Simulation summary

- TaNbNF₇ [Ima2]: r²SCAN+rVV10 total magnetic moment per atom 0.00 μB per atom
- CsSnF₃ [R3c]: r2SCAN total magnetic moment per atom 0.00 μB per atom
- Li₅ZnAlSn [R3m]: r2SCAN total magnetic moment per atom 0.00 μB per atom
- Li₅Sn [P6/mmm]: r2SCAN total magnetic moment per atom 0.00 μB per atom
- LiAgPdCl₆ [P312]: r2SCAN total magnetic moment per atom 0.00 μB per atom
- NaSbSe₂ [R3̄m]: r²SCAN+rVV10 total magnetic moment per atom 0.00 μB per atom
- LiMoS2 [P-1]: r²SCAN+rVV10 total magnetic moment per atom 0.00 μB per atom
- ZrCl₂F [Cmcm]: r²SCAN+rVV10 total magnetic moment per atom 0.00 μB per atom